{"compound": "P42/nmc-phase ZrO₂ whose cation sites are 12.5% Gd and whose O sites are 3.12% vacant, the vacancies compensating the dopant", "system": "zero pressure, one Zr₂₈Gd₄O₆₂ SQS", "method": "DFT-PBEsol", "remark": "not checked against measurements; the cell is held, and may deform if free", "one third of the trace of the optical dielectric tensor": 5.42}
{"compound": "P42/nmc-phase HfO₂ whose cation sites are 6.25% Cd and whose O sites are 3.12% vacant, the vacancies compensating the dopant", "system": "zero pressure, one Hf₃₀Cd₂O₆₂ SQS", "method": "DFT (LDA)", "remark": "not checked against measurements; the tetragonal cell is distorted, and is tetragonal only on average", "one third of the trace of the optical dielectric tensor": 5.13}